First-principles data

Formula & System & Functional & Maximum restoring force on SiF [eV/Å] & Height gain of the SiF at peak restoring force [Å] & θ of ejected SiF (from the normal, on clearing the surface) [degrees] & E_trans,∥(SiF) on clearing the surface [eV] & Kinetic energy of the SiF group about its centre of mass as it comes free [eV] & Ek(slab) when the SiF gets clear of the surface [eV] \\
\hline
β-Si3N4(0001) with 6.0 F and 6.0 NH per nm² & recoil ejection of SiF from the surface, kick 25° from the outward normal at a random open azimuth to the group SiF as a whole, which has 3 Si-N bonds to the surface and whose Si lies 1.28 Å below the highest atom, 1.50 nm² cell at 0 K, one trajectory after a recoil of 21.89 eV & r2SCAN molecular dynamics & 8.12 & 1.07 & 68 & 2.60 & 0.38 & 3.24 \\
Si(111):H (1 H per top Si) after H → F exchange at 7.8 sites/nm² & recoil ejection of SiF from the surface, COM kick to SiF along the outward normal, E_recoil = 7.607 eV, 3 Si-Si bonds to slab, group's Si at depth 1.61 Å from topmost atom, A_cell = 1.15 nm², T = 0 K, one run & r2SCAN molecular dynamics & 4.63 & 1.11 & 1 & 0.00 & 0.02 & 0.61 \\
Si0.5Ge0.5(100)-(2×1), with one H on each dimer atom, then modified (H replaced by F: 3.3 per nm²) & recoil ejection of SiF from the surface, kick along the outward normal to the group SiF as a whole, which has 3 Si-Ge bonds to the surface and whose Si lies 1.52 Å below the highest atom, 1.22 nm² cell at 0 K, one trajectory after a recoil of 7.502 eV & r2SCAN molecular dynamics & 4.18 & 1.05 & 44 & 0.43 & 0.01 & 0.48 \\